Compound  Symmetry  Case  Functional  Remark  Result
a-Si₃N₄ slab terminated by NH₂ (4.3 nm⁻²) and NH (4.3 nm⁻²)  -  RuO4 adsorbed on a full inhibitor layer of butyltrihydroxysilane (bound by Si(nBu)(OH)3 + NH2* → SiC4H11O3* + NH3; 3.4 per nm²), A = 1.16 nm², P = 10 Pa  transition-state theory on optB88-vdW//r2SCAN+rVV10  not checked against measurements; one patch of a glass that a learned potential made; the slab has a lower form; with estimated vibrations  log₁₀ of the equilibrium fractional surface coverage of the undissociated molecule at 250 °C, reactions excluded -7.1
the gas-phase protolysis ZnCl2 + CH3OH → Zn(CH3O)Cl + HCl  -  -  collision-limit rate theory on ωB97M-V//ωB97X-D3(BJ)  this method missed its lab check on rates; no saddle was found, and the real rate may be far lower  upper bound on log₁₀(k_∞/k_coll) at 100 °C -13.0; upper bound on log₁₀(k_∞/k_coll) at 200 °C -10.2; upper bound on log₁₀(k_∞/k_coll) at 300 °C -8.4; upper bound on log₁₀(k_∞/k_coll) at 400 °C -7.2
TaN  P6̄m2  copper dopant on a nitrogen site (CuN)  r2SCAN meta-GGA  -  q_Bader(Cu) -0.89 e; local magnetic moment on Cu 0.28 μB; relaxation volume 10.9 Å³; minimum Cu-Ta distance 2.33 Å; minimum Cu-N distance 2.94 Å
La-doped wurtzite GaN with La on 33.3% of cation sites  -  (0001) film, +1% epitaxial strain, one Ga₃₂La₁₆N₄₈ SQS supercell, single-domain state  DFT (PBEsol)  the same calculation in r2SCAN+rVV10 missed its lab check  piezoelectric modulus d33,f of a laterally clamped film along the surface normal 7.03 pm/V
Hf(MeCp)2Me(OMe) adsorbed on hydroxylated monoclinic ZrO2(-111), with 4.5 bridging OH per nm²  -  coverage 0.75 per nm², intact  r2SCAN+rVV10  -  distortion energy of the surface on adsorption 0.57 eV; deformation energy of the adsorbate 1.75 eV; interaction energy between the distorted adsorbate and distorted surface -3.93 eV; E_ads,nl (nonlocal dispersion part of the adsorption energy) -0.98 eV
gas-phase dissociative ionization e⁻ + SnMe(NH2)2 → SnMe(NH2)⁺ + NH2 + 2 e⁻  -  -  r2SCAN-D4//ωB97X-D3(BJ)  not checked against measurements  0 K thermochemical threshold energy 9.52 eV
adsorbate-free Co(0001)  -  Ge atom (in GeH; bonded to H, and to 3 Co of the surface) of reacted GeH4 (split into GeH (on Co) and 3 × H (on Co)), adsorption density 1.19 nm⁻²  RPBE ΔSCF on r2SCAN+rVV10 geometries  its lab check passed, but had no case like this; a 3p hole stands in for the 3d one; other products may be lower  Ge 3d5/2 core-level binding energy relative to E_F (calibrated against one experimental peak) 29.03 eV
amorphous In-Ga-Zn oxide (In:Ga:Zn = 2:1:1)  -  O atom (bonded to 3 In and 1 Zn; 2.98 Å from the defect) at an O vacancy holding two H (charge +2; as one H on metal and a hydroxyl; the missing O was bonded to 1 In, 1 Ga and 2 Zn; nearest metals In at 1.8 Å, Zn at 2.0 Å, Zn at 2.2 Å, Ga at 2.4 Å and Zn at 3.6 Å)  r2SCAN meta-GGA  not checked against measurements; a learned potential made the glass; without the cell's charged background, about 0.2 eV higher per unit of positive charge; with the core hole its sign may differ  initial-state O 1s binding energy relative to the average for oxygen in the defect-free film 0.05 eV; initial-state chemical shift of the O 1s XPS binding energy from the same atom's defect-free value -0.03 eV
Si-N bond breaking by H2O (HF-assisted, aqueous, Si3N4 cluster model SiF₃-NHSiH₃)  -  3 additional explicit water molecules, 1 M etchant, associative mechanism  DLPNO-CCSD(T)/CBS//B3LYP-D4 plus ωB97M-V/SMD solvation  this method missed its lab check; another path, with a much lower barrier, may be taken instead; rough, as its top isn't a saddle; ωB97M-V's Si-N barriers are far below those from measured etch rates  overall free-energy barrier ΔG‡ (25 °C, largest climb from the reactants or any earlier minimum) 39.0 kJ/mol; log10 k (Eyring, per bond, k in s⁻¹, 25 °C, 1 M etchant) 6.0
acidic Si–N hydrolysis (cluster: Si(NH₂)₃-NHSi(CH₃)₃, model for: SiCN, etchant: aq. H₃O⁺)  -  3 additional explicit water molecules, 1 M etchant, associative mechanism  ωB97M-V/C-PCM//B3LYP-D4  this method missed its lab check  ΔG(separated reactants → adduct IM3) at 25 °C -80.0 kJ/mol; free energy of the adduct INT4 relative to the isolated reactants at 25 °C -32.8 kJ/mol; Gibbs energy of the hydrogen-transfer transition state TS5 referenced to infinitely separated reactants at 25 °C -27.6 kJ/mol; free-energy difference at 25 °C (fifth intermediate, an adduct, minus separated reactants) -57.8 kJ/mol; ΔG_PC relative to isolated reactants (T = 25 °C) -117.1 kJ/mol
a-InGaZnO (In:Ga:Zn = 3:1:2)  -  In atom (with a share of the trapped electrons; neighbours O at 2.24, 2.24, 2.26, 2.26 and 2.30 Å; nearest metal In at 3.07 Å; 1.87 Å from the defect) at an O vacancy (charge 0; the missing O was bonded to 3 In; nearest metals In at 1.3 Å, In at 1.9 Å, In at 2.6 Å, In at 3.6 Å and Zn at 3.8 Å)  HSE06 ΔSCF on r2SCAN geometries  not checked against measurements; a learned potential made the glass  In 3d core-level shift (CLS) from the mean In binding energy in the pristine film -0.26 eV
gas-phase dissociative ionization e⁻ + SiH2MeCl → SiH2Cl + CH3⁺ + 2 e⁻  -  -  B2GP-PLYP-D3(BJ)//ωB97X-D3(BJ)  not checked against measurements  0 K thermochemical threshold energy 13.57 eV